Within r2SCAN+rVV10, a full inhibitor layer of ethanol (bound by EtOH + OH* → C2H5O* + H2O) on amorphous TiO2 surface with an OH density of 4.1 nm⁻² (grafting density 4.1 molecules/nm², 1.46 nm² simulation cell) (remark: one patch of a glass that a learned potential made; sensitive to the site) is found to have a mean length of the O-Ti bonds to the surface of 1.95 Å, a mean Bader charge of a molecule's largest adsorbed fragment of -0.55 e and a change in the cell's dipole moment from the uninhibited surface (positive if its positive end points outward) of 1.03 e Å.

Within r2SCAN+rVV10, an inhibitor layer of butylphosphonic acid (bound by BuPO3H2 → PC4H10O3* + ½ H2) on clean TiN(100) (grafting density 0.6 molecules/nm², 1.78 nm² simulation cell) (remark: its electronic state is in doubt) is found to have a mean length of the O-Ti bonds to the surface of 2.08 Å, a mean Bader charge of a molecule's largest adsorbed fragment of -0.78 e and a change in the cell's dipole moment from the uninhibited surface (positive if its positive end points outward) of -0.03 e Å.